SiO₂ (amorphous, Si-CH₃ coverage 4.1 nm⁻²), O atom (in a molecule with no bond to the surface; bonded to C; one of 6 alike) of intact adsorbed dicobalt hexacarbonyl tert-butylacetylene, surface concentration Γ = 0.69 nm⁻² | r2SCAN on r2SCAN+rVV10 geometries (remark: one small patch, and a learned potential made the glass) | atoms-in-molecules (AIM) charge on O in the ground state: -1.14 e | atoms-in-molecules (AIM) charge on O with the core vacancy present and its charge counted: -0.69 e | adsorbate Bader electron gain in the core-hole state (overstates charge transfer): 0.03 | spread of initial-state O 1s binding-energy shifts over like sites (maximum minus minimum): 0.15 eV
amorphous Al2O3 with 7.2 F per nm², O atom (bonded to C, and to Al of the surface) of intact adsorbed acetic acid, coverage 0.90 per nm² | r2SCAN on r2SCAN+rVV10 geometries (remark: one small patch, and a learned potential made the glass; the surface is metastable, as it has a lower form) | atoms-in-molecules (AIM) charge on O in the ground state: -1.32 e | atoms-in-molecules (AIM) charge on O with the core vacancy present and its charge counted: -0.75 e | adsorbate Bader electron gain in the core-hole state (overstates charge transfer): 0.10